First-principles data

formula	theory	remark	result
a-Ge₉Se₆₁Te₃₀	r2SCAN with HSE06's shift	a learned potential made the glass; this method failed a lab check: Tauc gap, between like materials	calculated Tauc gap 0.974 eV
amorphous 43.9Al₂O₃–31.6Ta₂O₅–24.6SiO₂ (mol%)	r2SCAN with HSE06's shift	a learned potential made the glass	calculated Tauc gap 4.99 eV; refractive index at 633 nm 1.809
amorphous Zr62Al20Si18 oxide	r2SCAN with HSE06's shift	a learned potential made the glass	calculated Tauc gap 5.32 eV; refractive index at 633 nm 1.983
a-Hf₀.₇La₀.₃O₀.₇₄N₀.₇₄	r2SCAN with HSE06's shift	a learned potential made the glass	calculated Tauc gap 3.24 eV; refractive index at 633 nm 2.449